Computed values

Q: What does transition-state theory on rev-vdW-DF2//r²SCAN+rVV10 give for the reaction Ge2H6(g) → Ge2H5* + H* (dissociative adsorption) at two neighbouring top atoms (bare Si and bare Si) on otherwise H-covered Si(111) (1.15 nm² cell) (remark: r2SCAN+rVV10 missed its lab check on barriers)?
A: The log10 k (s⁻¹) for barrier crossing from the adsorbed state, 1000 °C is 11.8.